First-principles data

Crystal  System  Theory  Remark  Δlog₁₀(uptake rate) at 400 °C (bare Si minus Al₂O₃)  Δlog₁₀(uptake rate) at 500 °C (bare Si minus Al₂O₃)  Δlog₁₀(uptake rate) at 600 °C (bare Si minus Al₂O₃)
bare (100)-oriented Si substrate with p(2×2)-ordered buckled dimers vs. an a-Al₂O₃ substrate with 7.2 surface OH groups/nm²  initial uptake of SiH4 with no inhibitor, precursor pressure of 10 Pa  transition-state theory on r2SCAN+rVV10 (no better than guessing on published processes)  this method missed its lab check on sticking probabilities; first steps on ideal surfaces, not a film's selectivity; one patch of a glass that a learned potential made; the slab has a lower form; this approach missed its lab check on selectivity; uptake on Al2O3 is rough  3.9  3.3  2.2